compound, symmetry, functional, unscreened plasma energy of free electrons [eV], least unscreened plasma energy over polarisations [eV], plasmonic quality −ε1/ε2 at 633 nm, sunlight absorbed by an opaque piece [%], daylight through a 10 nm film [%], width of hyperbolic range [eV]
TaNbW14, Cmmm, r2SCAN meta-GGA, 6.79, 6.72, 0.04, 38, 19, 0.00